Calculated properties

ordered ZnS0.75Te0.25 (Cm), As_S (site 5 of 6), site fraction 1/12 by HSE -> calculated energy gap between occupied and unoccupied states 0.000 eV
Ca4PdIn(110) slab (C2/c), film 14.5 angstroms in thickness by MGGAC -> work function Φ 3.36 eV